First-principles data

Task: estimate the r²SCAN with independent particles and HSE06's gap, at long wavelengths result for NdZnAsO in No. 129 (gap: HSE06, wavelength: 589, thickness: 500).
Answer: n(0) (IPA) 2.95 and IPA birefringence Δn(0) in the static limit 0.191

Q: What does HSE give for LiSrGaO3 in No. 9?
A: The calculated Eg (direct) is 4.91 eV and the calculated band gap with SOC is 4.77 eV.

Task: estimate the r²SCAN+rVV10 result for Ta5Se11 in No. 63.
Answer: total magnetic moment per atom 0.00 μB/atom

Q: What does r²SCAN give for a neutral S vacancy defect (Vac_S) in NiHf3S6 in No. 62?
A: The ΔM_tot per vacancy is 0.00 Bohr magnetons.

Q: What does r²SCAN give for Al2CTe in No. 122?
A: The total magnetic moment per atom is 0.00 μB/atom.

Q: What does r²SCANh give for Al4Si33C36 in No. 1?
A: The calculated band-gap energy is 3.01 eV.

Q: What does HSE give for Sr2BiGaS5 in No. 62?
A: The calculated Eg (direct) is 3.02 eV and the calculated band gap with SOC is 2.52 eV.

Task: estimate the r²SCAN result for YAl(BO3)2 in No. 72.
Answer: atomic volume 10.8 A^3/atom

Q: What does DFT-LDA give for a neutral N vacancy in Li8Hf7N12 in C2/m (N-rich)?
A: The formation enthalpy is 3.62 eV.

Q: What does r²SCAN give for the (01-13) surface of MgAg6Al2 in P-3m1?
A: The surface formation energy is 0.77 J/m^2.

Q: What does r²SCAN give for NiAl3 (nickel trialuminide) in No. 63?
A: The density ρ is 4.02 g/cm3, the decomposition energy (negative if stable) is 47 meV/atom, the E_coh is 4.22 eV/atom and the D(EF) is 0.29 per eV per atom.
Experiment gives NiAl3 (Pnma) a density of 4 g/cm³.

Task: estimate the r²SCAN+rVV10 result for PdSnTe4 in No. 10.
Answer: atomic volume 27.4 A^3/atom